Pd6SeS (space group C2/m), superlattice with a 2 + 2 repeat / PET-MAD-S 1.6 (machine-learned potential) / mean atomic volume 16.2 Å³ per atom
HfTaW2Si2 (space group Fmm2) / hybrid DFT (HSE06) / mean atomic volume 15.6 Å³ per atom
Zr4CuP (space group P4/mcc) / PET-OMat-S (machine-learned potential) / mean atomic volume 18.9 Å³ per atom
SrLaNO (space group R3m) / MACE-MPA-0+D3(BJ) (machine-learned potential) / mean atomic volume 17.8 Å³ per atom
Sc3SiS2 (space group Immm) / hybrid DFT (HSE06) / mean atomic volume 18.5 Å³ per atom
PdTeSe (space group P3m1), superlattice with a 1 + 1 repeat / HSE06+D3(BJ) / mean atomic volume 20.6 Å³ per atom
TaNbV2Cr2 (space group Imm2), superlattice with a 1 + 1 repeat / SevenNet-l3i5 (machine-learned potential) / mean atomic volume 14.6 Å³ per atom
TaNbSe2S2 (space group Cm), superlattice with a 1 + 1 repeat / r²SCAN+D3(BJ) / mean atomic volume 20.9 Å³ per atom
W8CoNi (space group P4/n), superlattice with a 2 + 2 repeat / EAM (force field) / mean atomic volume 15.3 Å³ per atom
Yb2PdPtSb2 (space group P-4m2), superlattice with a 1 + 1 repeat / DFT (r2SCAN) / mean atomic volume 23.7 Å³ per atom
Ta2Si (space group I4/mcm) / PET-MAD-S 1.6 (machine-learned potential) / mean atomic volume 16.0 Å³ per atom
BaCuSb (space group P63/mmc) / PBEsol+D3(BJ) / mean atomic volume 27.0 Å³ per atom
Pt2Al (space group I4/mmm) / hybrid DFT (HSE06) / mean atomic volume 14.5 Å³ per atom
TaSeS (space group R3m), superlattice with a 1 + 1 repeat / DFT (LDA) / mean atomic volume 19.4 Å³ per atom
AgAuGeO2 (space group C2/c) / SevenNet-l3i5 (machine-learned potential) / mean atomic volume 16.1 Å³ per atom
Ce2IrPtSi2 (space group Imm2), superlattice with a 1 + 1 repeat / TM / mean atomic volume 20.0 Å³ per atom
SnZnTeSe (space group P3m1) / rev-vdW-DF2 / mean atomic volume 30.8 Å³ per atom
Zr2Cu2SiGeP2 (space group P21/m), 2 + 2 superlattice / DFT (PBEsol) / mean atomic volume 15.0 Å³ per atom
NbMoWAl (space group P4/mmm), superlattice with a 1 + 1 repeat / hybrid DFT (HSE06) / mean atomic volume 15.9 Å³ per atom
Au2NiRhO4 (space group R-3m), superlattice with a 1 + 1 repeat / PET-OMat-S (machine-learned potential) / mean atomic volume 12.5 Å³ per atom
TiSeS (space group Imma), superlattice with a 1 + 1 repeat / BLYP / mean atomic volume 22.9 Å³ per atom
KAgBr2 (space group Pmmn), superlattice with a 2 + 2 repeat / DFT (PBEsol) / mean atomic volume 28.4 Å³ per atom
TiWCoCu (space group Pm) / EAM (force field) (remark: doubtful: it relaxed to a cell whose proportions differ from the given one's by over 8%) / mean atomic volume 14.4 Å³ per atom
CdTiAl2 (space group P4/mmm) / DFT (r2SCAN) / mean atomic volume 16.8 Å³ per atom